| Formula | Symmetry | System | measured | Theory | Result |
|---|---|---|---|---|---|
| Hg3TeO6 | #230 | - | - | r2SCAN+rVV10 | theoretical band gap 1.25 eV |
| Cu3Ir13Y8 | #166 | gap: HSE06, wavelength: 193, period: 100, width: 30, height: 150 | - | r2SCAN, with independent particles | film's refractive index n at 193 nm 1.66; film's extinction coefficient k at 193 nm 1.97 |
| Li2CoMnV2B4O12 | #3 | - | - | r2SCAN | energy of formation -2.39 eV/atom |
| Mg2CaSi4As6 | #149 | - | - | PBEsol | net moment 0.00 μB/atom |
| RuAsSe | #14 | - | density = 8.11 g/cm³ (arsenopyrite type, 298 K, X-ray density) | r2SCAN+rVV10 | density 8.00 g/cm³; energy above competing phases -51 meV/atom; cohesive energy 4.71 eV/atom |
| ScSe2 | #12 | - | - | HSE06 | theoretical band gap 0.91 eV |
| half-Heusler NiYSb | - | - | - | r2SCAN | energy of formation -0.99 eV/atom |
| KNbMo2Si6N12 | P63/mcm | - | - | r2SCAN | lattice thermal conductivity in its best direction at 300 K by the Boltzmann equation in r2SCAN 79.26 W/(m K) |
| NaNbO3 | R3c | - | NaNbO3 (perovskite, Pbcm): band gap = 3.3 eV | DD-r2SCANH with spin-orbit coupling | theoretical band gap 5.00 eV |
| Os8Hf7Sc | #221 | spin-orbit: if heavy | - | the Boltzmann equation for a metal (on r2SCAN's electron-phonon coupling, with PBEsol's spin-orbit correction) | phonon-limited resistivity at 300 K in r2SCAN, with any correction for spin-orbit coupling 3.39 μΩ cm; phonon-limited resistivity at 300 K along the best direction in r2SCAN, with any correction for spin-orbit coupling 3.39 μΩ cm; ratio of the highest to the lowest resistivity by direction in r2SCAN, with any correction for spin-orbit coupling 1.00; mean free path of electrons at 300 K in r2SCAN, with any correction for spin-orbit coupling 78.6 nm; Drude lifetime of the electrons at 300 K 81.9 fs; resistivity at 300 K of a square wire 8 nm wide in r2SCAN, with any correction for spin-orbit coupling 31.0 μΩ cm |
| Hf4LiTe8 | #12 | - | - | r2SCAN+rVV10 | net moment 0.00 μB/atom |
| CrYO4F | #12 | - | - | HSE06 with independent particles | Abbe number on HSE06's bands 18.3; electronic permittivity by independent particles on HSE06's bands 3.68; absorption coefficient at 193 nm on HSE06's bands 65.56 per μm |
| PbNaAt3 | #44 | - | - | HSE06 | theoretical least direct gap 2.33 eV |
| Nb4C3 | R-3m | - | - | r2SCAN | net moment 0.00 μB/atom |
| MgAlSiP3 | C2221 | - | - | GW (G₀W₀@r2SCAN) | theoretical band gap 2.44 eV |
| brannerite-type zinc metavanadate | #12 | - | - | r2SCAN | net moment 0.00 μB/atom |